1. a-In-Zn-O (cation ratio In:Zn = 2:1), O atom (bonded to 4 In; 2.72 Å from the defect) at interstitial H (charge +1; as a hydroxyl; nearest metals In at 2.6 Å, In at 2.6 Å, In at 2.9 Å, In at 3.4 Å and In at 3.5 Å): LAK on r2SCAN geometries (remark: such values missed their lab check; a learned potential made the glass) quadrupole coupling C_Q of ¹⁷O 2.93 MHz
2. Al diffusion along the Σ11 (113)[1-10] symmetric tilt grain boundary in fcc Rh: DFT-PBEsol (remark: the same calculation in r2SCAN missed its lab check) energy of the substitutional Al above the most stable state of Al there 0.00 eV, energy of the pair of substitutional Al and a vacancy on Rh sites above the most stable state of Al there 1.65 eV, energy of the Al interstitial or interstitialcy above the most stable state of Al there 2.75 eV